When the neutral Si vacancy (V_Si) (site 2 of 9) in WCo4NiSi9 [R3m] (45-atom simulation cell, with respect to the elemental phases) is calculated with PBEsol, the ΔE_f is 2.65 eV.

We ran BLYP on a neutral Ag-on-Bi antisite (site 2 of 2) in PtAgBi2O6 [R3] (30-atom cell, from the pure elements) (remark: doubtful: it includes the strain energy of another functional's geometry) and found that its ΔE_f is 2.24 eV.

When the neutral O vacancy (V_O) (next to 2 Ti) in Ba3ZrTi2O9 [Amm2] (30-atom simulation cell, with respect to the elemental phases) is calculated with SevenNet-0 (machine-learned potential), the ΔE_f is 5.24 eV.

When neutral Co on the vanadium site (Co_V) in V2Co2Au [P4/mbm] (30-atom simulation cell, with respect to the elemental phases) is calculated with PBEsol, the ΔE_f is 0.90 eV.